orthorhombic Fe5Ga3 (Cmmm) / r2SCAN / net magnetization 1.63 μB/atom
trigonal KTlNpCl6 (P-31c) / r2SCAN+U / net magnetization 0.33 μB/atom